Calculated properties

At the ωB97M-V//r2SCAN+rVV10 level, the etch step (*Si)2(*SiH)Si(OH) + HF(g) + H2O(g) → (*Si)2SiF(OH) + *SiH2 + H2O(g) (HF breaking the Si-Si dimer bond, with H2O as the proton's relay) on silicon (100)-(2×1) whose dimers each hold one OH and one hydrogen, with all OH on the same side of the row (in-plane supercell area: 1.18 nm2) (remark: not checked against measurements) shows an E_ads of both molecules together before reaction (negative if bound) of -1.04 eV and a ΔE_rxn (separated reactants → separated products) of -1.58 eV.
According to r2SCAN+rVV10, the etch step *In + *PH + HF(g) + HF(g) → *In-F + *PH-H + HF(g) (HF splitting its H-F bond over In and PH, with a second HF as the proton's relay) on InP(100)-(2×2), ending in P dimers with one H each (in-plane supercell area: 1.39 nm2) (remark: not checked against measurements) has an E_ads of both molecules together before reaction (negative if bound) of -1.05 eV, a ΔE_rxn (separated reactants → separated products) of -0.66 eV, a ΔE from separated reactants to adsorbed products, prior to desorption of -1.21 eV and an energy of the desorbed gaseous product relative to its adsorbed state of 0.55 eV.